formula, case, functional, remark, result
reaction Mo((CH3)3CN)2(N(CH3)2)2* → Mo((CH3)3CN)(N(CH3)2)2* + (CH3)3CN* on Mo(110) precovered with 4.6 H per nm², lateral cell area: 1.75 nm², harmonic transition-state theory on optB88-vdW//rev-vdW-DF2, "the same calculation in rev-vdW-DF2 missed its lab check on clean surfaces' barriers; may be too fast, as any rise to the separated fragments isn't counted", "log10 of the forward rate coefficient in s⁻¹ at 200 °C 8.2; log10 of the forward rate coefficient in s⁻¹ at 300 °C 9.1; log10 of the forward rate coefficient in s⁻¹ at 400 °C 9.8; log10(s_r) at 300 °C, with s_r the reactive sticking coefficient without blocking by the layer 0.0"
reaction Ru(PhEt)(chd)* + O* → Ru(PhEt)* + cyclo[CH(O)CH2CH2CHCHCH]* on Ru(10-15), "PhEt: ethylbenzene, chd: 1,3-cyclohexadiene", harmonic transition-state theory on optB88-vdW//rev-vdW-DF2, "the same calculation in rev-vdW-DF2 missed its lab check on barriers; a bond is so stretched that an adsorbate may be little more than its pieces; the barrier may be far too high, as the path may not begin at the reactant's lowest pose; the path may not begin at the reactant's pose; DFT didn't follow the whole path", "common logarithm of the rate constant of the forward reaction in s⁻¹ per site, at 200 °C and unit coverages -21.6; common logarithm of the rate constant of the forward reaction in s⁻¹ per site, at 300 °C and unit coverages -15.6; common logarithm of the rate constant of the forward reaction in s⁻¹ per site, at 400 °C and unit coverages -11.4"